First-principles data

We ran DFT-r2SCAN on LaNiAl<sub>4</sub> (space group Cmcm, no. 63) and found that its interband ε2 (3 eV) is 17 and its interband ε2 (5 eV) is 8.7.
When Sc<sub>3</sub>MgO (space group Cm, no. 8) is calculated with DFT-r2SCAN, the interband ε2 (0.5 eV) is 49, the interband ε2 (0.75 eV) is 40, the interband ε2 (1 eV) is 31, the interband ε2 (1.25 eV) is 28, the interband ε2 (1.5 eV) is 22 and the interband ε2 (2 eV) is 15.